{"formula": "α-cristobalite SiO2(101) with 4.9 single silanols per nm²", "case": "band of the torsion of OH bonded to Si (mixed with the skeletal bend at C bonded to three C and Ru; one mode per cell) at the reacting site after the step O-H* + Ru(EtCp)(dmpd) → O-Ru(dmpd)* + EtCpH (dmpd = 2,4-dimethylpentadienyl), 1.6 nm² cell", "xc": "GGA-PBEsol", "remark": "such values missed their lab check in r2SCAN+rVV10; the product may have lower forms; less sure, as it couples to atoms that were held", "ω_harm [cm^-1]": 588}